Simulation summary

At the HSE06 hybrid DFT level, H_i near the m-HfO2(001)/a-SiO2 interface (in monoclinic HfO2, 5.6 Å from interface 2, bonded to 1 O in the +1 charge state and to 3 Hf in the -1 charge state) (remark: one site in one model; the H stays a proton, with its electrons on the stack's own atoms) shows a net spin magnetic moment in charge state 0 of 1 Bohr magnetons, a d_min of the H atom (bond to O, q = 0) of 1.005 Å, an IAO-based partial atomic charge on H at total charge 0 of 0.31 e and a highest Hirshfeld atomic spin density, on Hf, q = 0 of 0.26 Bohr magnetons.